Simulation summary

formula	space group	case	functional	remark	result
intermetallic La3Cu2 (0001)	R-3	-	DFT-r2SCAN	-	surface energy σ 0.79 J/m²
Sn3Se4	Pbam	(110) surface, slab: large	the study of adsorption in HSE06 (starting from r2SCAN's structures)	-	CO adsorption energy (HSE06) 0.00 eV
α-Zn2V2O7 (11-1)	-	-	r2SCAN+rVV10	about 0.5 eV more on a face of like energy	electron affinity (semilocal DFT) 4.67 eV; ionization energy (IE) calculated with a semilocal XC functional 7.38 eV
cobalt nickel silicide CoNi3Si4	Pm	(011) surface plane	DFT-r2SCAN	-	adsorption energy of H2O calculated with the r²SCAN functional -0.66 eV; adsorption energy of NH3 calculated with the r²SCAN functional -1.17 eV; r2SCAN adsorption energy difference (H2O minus NH3) 0.512 eV
BaCdAsF	P4/nmm	-	DFT-HSE06	-	calculated direct gap Eg^dir 1.65 eV
Tl4TeSe5	P-1	-	r2SCAN+rVV10	-	volume per atom 29.7 Å3/atom
alpha-Mg3N2	-	-	DFT-r2SCAN	-	rigidity modulus 86 GPa; Young modulus 207 GPa
Li2CdGeO4 (010)	Pmn2_1	-	r2SCAN+rVV10	-	electron affinity (semilocal DFT) 3.54 eV; ionization energy (IE) calculated with a semilocal XC functional 6.59 eV